DFT results

compound & system & theory & remark & adiabatic electron affinity Eea [eV] & first VDE of the corresponding monoanion [eV] \\
\hline
gaseous ZnH(NiPr2) & name: (diisopropylamido)hydridozinc & ωB97M-V//ωB97X-D3(BJ) & not checked against measurements; the ion is at best metastable & -0.38 & 0.64 \\